Calculated properties

1. the Σ11 (113)[1-10] symmetric tilt grain boundary in fcc Ir: r2SCAN meta-GGA minimum Ir-Ir distance 2.58 angstrom